Simulation summary

1. reduced-density amorphous InGaZnO4 (ρ = 5.53 g cm⁻³), Zn atom (bonded to 4 O; 2.54 Å from the defect) at interstitial H (charge +1; as a hydroxyl; nearest metals Zn at 2.5 Å, Ga at 2.5 Å, Zn at 2.5 Å, Ga at 2.7 Å and Zn at 3.0 Å): LAK on r2SCAN geometries (remark: such values missed their lab check; a learned potential made the glass) nuclear quadrupole coupling constant C_Q of ⁶⁷Zn 24.3 MHz